Calculated properties

When zinc-blende cadmium sulfide (+1.5% shear strain between [110] and [001]) is calculated with DFT (PBEsol), the lattice thermal conductivity at 300 K, averaged over x, y and z is 14.81 W/(m·K) and the lattice thermal conductivity (κxx + κyy + κzz)/3 at 300 K with one isotope per element is 15.60 W/(m·K). As measured, unstrained CdS (P63mc) has a thermal conductivity of 0.2 W/(cm K) (300 K).

When rhombohedral lanthanum gallate in R3̄c (at 5 GPa) is calculated with PET-OMat-S (machine-learned potential), the lattice thermal conductivity at 300 K, averaged over x, y and z is 3.424 W/(m·K), the basal-plane (⊥ c) lattice thermal conductivity at T = 300 K is 3.248 W/(m·K), the κL along the c axis at 300 K is 3.776 W/(m·K) and the lattice thermal conductivity (κxx + κyy + κzz)/3 at 300 K with one isotope per element is 3.431 W/(m·K).

When ordered Sn₀.₃₇₅Ge₀.₆₂₅ in R3m is calculated with PET-MAD-S 1.6 (machine-learned potential) (remark: metallic, and in good metals electrons carry most of the heat; the lattice part leaves out scattering by electrons, so may be too high), the lattice thermal conductivity at 300 K, averaged over x, y and z is 9.553 W/(m·K), the basal-plane (⊥ c) lattice thermal conductivity at T = 300 K is 11.39 W/(m·K), the κL along the c axis at 300 K is 5.878 W/(m·K) and the lattice thermal conductivity (κxx + κyy + κzz)/3 at 300 K with one isotope per element is 10.13 W/(m·K).

We ran PET-OMAD-S (machine-learned potential) on CN in Pnnm (+0.5% biaxial strain in the (010) plane) and found that its lattice thermal conductivity at 300 K, averaged over x, y and z is 450.5 W/(m·K) and its lattice thermal conductivity (κxx + κyy + κzz)/3 at 300 K with one isotope per element is 459.4 W/(m·K).